DFT results

We ran DFT-HSE06 on LiSeF5 (Cc) and found that its calculated lowest direct bandgap is 7.21 eV and its calculated electronic band gap E$_g$ with SOC included is 7.14 eV. We ran DFT-r2SCAN on YCo$_4$Ge$_2$ (P4$_2$/mnm, no. 136) and found that its volume magnetization μ$_{0M}$ is 0.72 T and its degree of spin polarisation at the Fermi energy is -37 %.